- gaseous Nb(vinyl)F4⁺, doublet, cation of: tetrafluoro(vinyl)niobium: ωB97X-D3(BJ) Nb–C distance (center to ligand) 2.436 Å, Nb–F distance (center to ligand) 1.810 Å, smallest C–Nb–F valence angle 81 °, ∠(C–Nb–F)_max 175 °, smallest F–Nb–F valence angle 96 °, largest F–Nb–F bond angle 120 °
- gaseous NbMe⁻, quartet, anion of: methylniobium: ωB97X-D3(BJ) (remark: a ground state's spin is unsure) Nb–C distance 2.200 Å
- gaseous NbMe, name: methylniobium: ωB97X-D3(BJ) Nb–C distance 2.157 Å
- gaseous NbMe2⁺, triplet, cation of: dimethylniobium: ωB97X-D3(BJ) Nb–C distance (center to ligand) 2.066 Å, carbon–niobium–carbon angle 112 °
- gaseous NbEtF4: PBE0-D3(BJ) R(Nb-C), central atom-ligand 2.130 Å, shortest Nb-F bond in the coordination sphere of the central atom 1.841 Å, longest center-to-ligand Nb-F distance 1.871 Å, intrinsic atomic orbital partial charge on the central niobium 2.02 e, q_Bader(Nb), central atom 2.85 e
- exchange reaction Nb(CH3O)5(g) + Al(CH3)3(g) → Nb(CH3O)4(CH3)(g) + Al(CH3O)(CH3)2(g): ωB97X-D3(BJ) r(Nb–C) for the bond formed in the first product 2.18 Å, Mayer bond order of the first product's new niobium–carbon bond 1.06, Nb Hirshfeld charge (first product) 0.94 e, d(Al–O) of the new bond in the second product 1.70 Å, Mayer bond order (MBO) of the newly formed Al–O bond in the second product 1.14, charge on the aluminum centre in the second product by Hirshfeld partitioning 0.62 e
- product adduct in the gas-phase ligand-exchange reaction of Nb(CH3)3Cl2 with AlCl3 to give Nb(CH3)2Cl3 and Al(CH3)Cl2, singlet state: ωB97X-D3(BJ) d(Nb–C) for the bond broken by the reaction 4.90 Å, MBO of the Nb–C bond that breaks in the reaction 0.00, d(Al–Cl) for the bond broken by the reaction 4.38 Å, MBO of the Al–Cl bond that breaks in the reaction 0.00, niobium–chlorine distance for the bond that the reaction forms 2.29 Å, Mayer bond order (MBO) of the Nb–Cl bond created during the reaction 1.25
- the gas-phase ligand exchange NbF5 + Zn(C2H5)2 → Nb(C2H5)F4 + Zn(C2H5)F: ωB97X-D3(BJ) r(Nb–C) for the bond formed in the first product 2.12 Å, Mayer bond order of the first product's new niobium–carbon bond 1.07, Nb Hirshfeld charge (first product) 1.04 e, d(Zn–F) of the new bond in the second product 1.76 Å, Mayer bond order (MBO) of the newly formed Zn–F bond in the second product 0.79, charge on the zinc centre in the second product by Hirshfeld partitioning 0.56 e